Computed values

When GeSnV2 (Pmmm) (4 GPa) is calculated with PBEsol, the electronic DOS in a window of about ±0.2 eV centered on the Fermi energy is 0.812 states/eV per atom and the mean carrier speed at the Fermi energy is 3.646 10⁵ m/s.

When Co2Ge (P63/mmc) (at 15 GPa) is calculated with PBE, the electronic DOS in a window of about ±0.2 eV centered on the Fermi energy is 0.919 states/eV per atom.

When Ga2SeTe2 (R-3m) is calculated with vdW-DF-cx, the electronic DOS in a window of about ±0.2 eV centered on the Fermi energy is 0.388 states/eV per atom.

When FeNiSbI (P3m1) (on the lattice of FeNiSbBr) is calculated with PBEsol, the electronic DOS in a window of about ±0.2 eV centered on the Fermi energy is 0.931 states/eV per atom, the mean carrier speed at the Fermi energy is 2.492 10⁵ m/s, the spin polarization near the Fermi level is -24.24 % and the max. atomic spin moment m_s is 0.836 μB.

When SbSn (P-6m2) (same cell size and shape as PbSb) is calculated with PBEsol, the electronic DOS in a window of about ±0.2 eV centered on the Fermi energy is 0.579 states/eV per atom.

When Si2TiW (Pmc21) (+3% isotropic strain within the (001) plane) is calculated with PBEsol, the electronic DOS in a window of about ±0.2 eV centered on the Fermi energy is 0.700 states/eV per atom, the ΔE vs. the undeformed cell is 25.51 meV atom⁻¹ and the average in-plane normal stress (+ tensile, − compressive) is 9.514 GPa.

We ran PBEsol on Pt3Se4Te2 (P-3m1) (remark: doubtful: the k-mesh, or the interpolation on it, may be too coarse) and found that its electronic DOS in a window of about ±0.2 eV centered on the Fermi energy is 0.303 states/eV per atom.

We ran r2SCAN on NiO4Sc2 (I4/mmm) and found that its electronic DOS in a window of about ±0.2 eV centered on the Fermi energy is 0.093 states/eV per atom, its spin polarization near the Fermi level is -4.60 % and its max. atomic spin moment m_s is 1.581 μB.

We ran PBE on AlAuClSb (R3m) (1.5 GPa) and found that its electronic DOS in a window of about ±0.2 eV centered on the Fermi energy is 0.354 states/eV per atom and its mean carrier speed at the Fermi energy is 6.801 10⁵ m/s.

We ran LDA on MoSe4Ta (P-6m2) and found that its electronic DOS in a window of about ±0.2 eV centered on the Fermi energy is 0.445 states/eV per atom.

We ran LDA on NbSi4TaTi2 (Pmmm) (16 GPa) and found that its electronic DOS in a window of about ±0.2 eV centered on the Fermi energy is 0.518 states/eV per atom.

We ran rVV10 on PtSe4W (P2/m) (1.5 GPa) and found that its electronic DOS in a window of about ±0.2 eV centered on the Fermi energy is 0.556 states/eV per atom.

In the lab, unstrained FePd (CuAuI type, P4/mmm) shows an ordered moment of 2.85 μB (for Fe). We ran r2SCAN on FePd (Pm-3m) (same cell size and shape as CoFe) and found that its electronic DOS in a window of about ±0.2 eV centered on the Fermi energy is 0.943 states/eV per atom, its mean carrier speed at the Fermi energy is 4.020 10⁵ m/s, its spin polarization near the Fermi level is -82.65 % and its max. atomic spin moment m_s is 2.982 μB.

When Hf2Ti3N5 (C2/m) (+2.25% uniaxial strain along [001], other dimensions held) is calculated with PBE, the electronic DOS in a window of about ±0.2 eV centered on the Fermi energy is 0.410 states/eV per atom, the ΔE vs. the undeformed cell is 6.836 meV atom⁻¹ and the uniaxial normal stress (compression negative) is 9.284 GPa.

We ran RPBE on CNb2Si (R-3m) and found that its electronic DOS in a window of about ±0.2 eV centered on the Fermi energy is 0.678 states/eV per atom and its mean carrier speed at the Fermi energy is 4.704 10⁵ m/s.

We ran PBE on WC-type NNb (+2% [1-100] uniaxial strain) and found that its electronic DOS in a window of about ±0.2 eV centered on the Fermi energy is 0.114 states/eV per atom, its ΔE vs. the undeformed cell is 6.513 meV atom⁻¹ and its uniaxial normal stress (compression negative) is 9.573 GPa.